[PBEsol on rescaled r²SCAN geometries] Cu (copper) in No. 225, substitutional Mo-Cl pair (both on Cu sites), 108-site supercell, pair separation 4.92 Å, ideal site separation 5.05 Å, 1 common host neighbor (remark: the same calculation in r2SCAN missed its lab check on indium's pairs in Cu and Ag): binding energy of the complex (positive if association is favoured) = 0.075 eV
[r²SCAN+rVV10] one Ru atom on free-standing monolayer 1H-WS2 with two neighbouring empty S columns (remark: this method missed its lab check): E_b at the lowest-energy site, relative to the free atom (positive = bound) = 5.00 eV, penetration transition-state energy vs. free atom = -3.07 eV, relative energy of the deepest site (zero: Ru atom in its bulk) = 1.67 eV, saddle-point energy for Ru permeation through the sheet, relative to bulk Ru = 3.60 eV, energy relative to an adatom on the pristine sheet at its deepest site = -2.47 eV, E_TS for penetration vs. adatom on the pristine sheet = -0.54 eV
[r²SCAN+rVV10] single Li atom on free-standing graphene with an N-doped divacancy (4 rim C atoms replaced by N) (remark: this method missed its lab check): E_b at the lowest-energy site, relative to the free atom (positive = bound) = 5.31 eV, relative energy of the deepest site (zero: Li atom in its bulk) = -3.69 eV, energy relative to an adatom on the pristine sheet at its deepest site = -3.92 eV
[rev-vdW-DF2 on r²SCAN+rVV10 geometries] single Ir adatom on a free-standing pristine 1T-PtSe₂ monolayer (remark: the same calculation in r2SCAN+rVV10 missed its lab check; may not be converged; a lower state that displaces an atom of the sheet isn't counted): E_b at the lowest-energy site, relative to the free atom (positive = bound) = 4.79 eV
[rev-vdW-DF2 on r²SCAN+rVV10 geometries] one Mo adatom on freestanding monolayer h-BN with a single V_B, in-plane lattice expanded by 4% biaxially (remark: the same calculation in r2SCAN+rVV10 missed its lab check): E_b at the lowest-energy site, relative to the free atom (positive = bound) = 10.01 eV, penetration transition-state energy vs. free atom = -9.01 eV, energy relative to an adatom on the pristine sheet at its deepest site = -9.73 eV, E_TS for penetration vs. adatom on the pristine sheet = -8.73 eV
[RPBE on r²SCAN+rVV10 geometries] Co adatom on free-standing O-doped 1H-WS₂ monolayer (one upper-face S replaced by O) (remark: the same calculation in r2SCAN+rVV10 missed its lab check): E_b at the lowest-energy site, relative to the free atom (positive = bound) = 1.69 eV, penetration transition-state energy vs. free atom = 2.34 eV, energy relative to an adatom on the pristine sheet at its deepest site = 0.01 eV, E_TS for penetration vs. adatom on the pristine sheet = 4.05 eV
[r²SCAN+rVV10 on rev-vdW-DF2 geometries] one Mo atom on free-standing monolayer 1H-TaS2 with O in place of one S of the upper face (remark: this method missed its lab check; noisy, as this method makes the sheet falsely magnetic): E_b at the lowest-energy site, relative to the free atom (positive = bound) = 4.74 eV, penetration transition-state energy vs. free atom = -1.69 eV, energy relative to an adatom on the pristine sheet at its deepest site = -0.93 eV, E_TS for penetration vs. adatom on the pristine sheet = 2.12 eV
[RPBE on r²SCAN+rVV10 geometries] single Sc atom on freestanding monolayer h-BN with a single B vacancy whose 3 rim atoms are exchanged for O (remark: the same calculation in r2SCAN+rVV10 missed its lab check): E_b at the lowest-energy site, relative to the free atom (positive = bound) = 0.98 eV, penetration transition-state energy vs. free atom = 0.97 eV, energy relative to an adatom on the pristine sheet at its deepest site = -1.04 eV, E_TS for penetration vs. adatom on the pristine sheet = 0.90 eV
[RPBE-D3(0) on r²SCAN+rVV10 geometries] one P atom on free-standing monolayer h-BN with a single B vacancy (remark: barely checked against measurements): E_b (most stable site, vs. free atom, positive when bound) = 10.15 eV, energy relative to an adatom on the pristine sheet (at its deepest site) = -10.01 eV
[rev-vdW-DF2 on r²SCAN+rVV10 geometries] single Ag atom on free-standing ML 1H-WS₂ with a pair of nearest-neighbour vacant S columns (remark: the same calculation in r2SCAN+rVV10 missed its lab check): E_b at the lowest-energy site, relative to the free atom (positive = bound) = 2.33 eV, penetration transition-state energy vs. free atom = 1.22 eV, energy relative to an adatom on the pristine sheet at its deepest site = -1.75 eV, E_TS for penetration vs. adatom on the pristine sheet = 1.80 eV
[HSE06+rVV10 on r²SCAN+rVV10 geometries] single Mo adatom on free-standing pristine graphene (remark: the same calculation in r2SCAN+rVV10 missed its lab check): E_b at the lowest-energy site, relative to the free atom (positive = bound) = 0.27 eV, penetration transition-state energy vs. free atom = 7.46 eV
[r²SCAN+rVV10] single Sb atom on freestanding 1T-PtSe₂ monolayer with two Se vacancies at nearest sites on opposite faces (remark: this method missed its lab check; may not be converged): E_b at the lowest-energy site, relative to the free atom (positive = bound) = 4.28 eV, penetration transition-state energy vs. free atom = -2.51 eV, relative energy of the deepest site (zero: Sb atom in its bulk) = -1.49 eV, saddle-point energy for Sb permeation through the sheet, relative to bulk Sb = 0.28 eV, energy relative to an adatom on the pristine sheet at its deepest site = -3.24 eV, E_TS for penetration vs. adatom on the pristine sheet = -1.47 eV